DFT results

* Mo2HfTaC2N2 in C2/m: optPBE-vdW density of states within about 0.4 eV of the Fermi energy 0.455 states/eV per atom
* Zr3Mo3N4 in R32, Hf atom occupying a Zr lattice site (Hf_Zr), 1/12 substitution: r2SCAN density of states within about 0.4 eV of the Fermi energy 0.474 states/eV per atom